First-principles data

r2SCAN meta-GGA gives N on Si's site near the interface of SiO2 on Si0.75Ge0.25(001) strained to Si (2.4 angstroms inside the Si0.75Ge0.25 from interface 1) (remark: one site in one model; includes a wider rearrangement of the stack; the same calculation in HSE06 missed its lab check) a thermodynamic charge-state transition energy (0/-1) from the valence band top of Si0.75Ge0.25 of 0.39 eV.

r2SCAN meta-GGA predicts that N on Si's site near the interface of pseudomorphic Si0.75Ge0.25 on Si(001) (7.9 Å into the Si0.75Ge0.25 from interface 1, at a site bonded to 1 Ge + 3 Si) (remark: one site in one model; the same calculation in HSE06 missed its lab check) has a thermodynamic charge-state transition energy (0/-1) from the valence band top of Si0.75Ge0.25 of 0.35 eV.

TASK gives a Si vacancy near the interface of HfO2/SiO2 on Si0.75Ge0.25(001) strained to Si (7.3 Å into the Si0.75Ge0.25 from interface 4, the lower (001) face of Si0.75Ge0.25 against SiO2, at a site bonded to 1 Ge + 3 Si) (remark: one site in one model; a nearby site is lower; a lower state of another sort isn't counted; includes a wider rearrangement of the stack; not converged with the cell's size; the same calculation in HSE06 missed its lab check) a thermodynamic charge-state transition energy (0/-1) from the valence band top of Si0.75Ge0.25 of 0.12 eV and a thermodynamic charge-state transition energy (-1/-2) from the valence band top of Si0.75Ge0.25 of 0.42 eV.